Simulation summary

hexagonal Zr4ZnGaC2 (11-20) surface (space group P-6m2), thickness t = 8.2 Å / HSE06 / density of states within about 0.2 eV of the Fermi level 0.495 states/eV per atom
tetragonal Ba3Ni2O6 (101) surface (space group I4/mmm), thickness t = 3.8 Å / BEEF-vdW / density of states within about 0.2 eV of the Fermi level 0.471 states/eV per atom / spin polarisation near the Fermi level 31.60 % / largest spin moment on one atom 0.766 μB
trigonal PdNiAuIn2 (11-20) surface (space group P3m1), thickness t = 4.4 Å / HISS / density of states within about 0.2 eV of the Fermi level 0.345 states/eV per atom
orthorhombic TiAl (space group Pmma) / mBEEF / density of states within about 0.2 eV of the Fermi level 1.010 states/eV per atom
hexagonal Ta2BP (11-20) surface (space group P63/mmc), thickness t = 5.0 Å / HSE06 / density of states within about 0.2 eV of the Fermi level 0.289 states/eV per atom
Sc2NiGa, (110) film, about 9 Å thick (on the ordered crystal's own axes) / PBEsol / density of states within about 0.2 eV of the Fermi level 0.817 states/eV per atom
ordered YPt2In0.5Al0.5, (10-10)-cut slab, ~8 Å thick, outermost Pt replaced by Ni / PBEsol / density of states within about 0.2 eV of the Fermi level 0.661 states/eV per atom
NiAu2Zn2, (001)-cut slab, thickness ≈ 11 Å, indices referred to the ordered cell / LDA / density of states within about 0.2 eV of the Fermi level 0.447 states/eV per atom
cubic HfTiMoCo (space group F-43m) / MS-B86bl / density of states within about 0.2 eV of the Fermi level 0.705 states/eV per atom / mean Fermi velocity 3.798 10⁵ m/s
tetragonal ScPd5Ag2 (100) surface (space group I4/mmm), thickness t = 4.0 Å / r²SCAN / density of states within about 0.2 eV of the Fermi level 0.391 states/eV per atom
L12 PdCu3 (space group Pm-3m) / optB86b-vdW / density of states within about 0.2 eV of the Fermi level 0.384 states/eV per atom / mean Fermi velocity 6.897 10⁵ m/s
ScRhPtIn, (100)-cut slab, ~11 Å thick, outermost In replaced by Sn / BEEF-vdW (remark: doubtful) / density of states within about 0.2 eV of the Fermi level 0.484 states/eV per atom
hexagonal ordered Hf0.5Zr0.5Sb0.5As0.5 (11-20) surface (space group P-6m2), thickness t = 9.7 Å / r2SCAN+SOC / density of states within about 0.2 eV of the Fermi level 0.448 states/eV per atom
Ag2ZnF5 (space group Cmcm), (001) surface, 5.3 Å film / PBEsol / density of states within about 0.2 eV of the Fermi level 0.673 states/eV per atom
Hf2Zr3C2N3 (space group I4/mmm), (110) surface, 9.2 Å film / rev-vdW-DF2 / density of states within about 0.2 eV of the Fermi level 0.203 states/eV per atom
orthorhombic Pd3InSn2 (110) surface (space group Cmcm), thickness t = 12.2 Å / HSE06 / density of states within about 0.2 eV of the Fermi level 0.394 states/eV per atom
Y2GeAs, (010)-cut slab, approximately 11 Å thick, indexed in the ordered unit cell, with Sc on the outermost Y sites / r²SCAN / density of states within about 0.2 eV of the Fermi level 0.435 states/eV per atom
rhombohedral HgSnBi2 (space group R-3m) / OFR2 / density of states within about 0.2 eV of the Fermi level 0.576 states/eV per atom / mean Fermi velocity 9.922 10⁵ m/s
orthorhombic MoNiB2 (001) surface (space group Pnma), thickness t = 13.4 Å / HSE06 / density of states within about 0.2 eV of the Fermi level 0.193 states/eV per atom
tetragonal CaGa2Al2 (space group P4/nmm) / HSE06 / density of states within about 0.2 eV of the Fermi level 0.165 states/eV per atom
Sc4TiSb5, (001)-cut slab, film thickness ~14 Å, {100}-oriented with respect to the parent cubic axes, Zr in place of the outermost Sc / PBEsol / density of states within about 0.2 eV of the Fermi level 0.708 states/eV per atom
Ta3Nb4Mn (space group P4/mmm), (110) surface, 6.8 Å film / PBEsol / density of states within about 0.2 eV of the Fermi level 1.150 states/eV per atom / spin polarisation near the Fermi level -4.65 % / largest spin moment on one atom 0.885 μB
rhombohedral LaFe2Si (11-20) surface (space group R-3m), thickness t = 4.0 Å / r²SCAN / density of states within about 0.2 eV of the Fermi level 0.709 states/eV per atom / spin polarisation near the Fermi level -42.75 % / largest spin moment on one atom 2.728 μB
tetragonal NbCrN (101) surface (space group P4/nmm), thickness t = 5.5 Å / HISS / density of states within about 0.2 eV of the Fermi level 0.278 states/eV per atom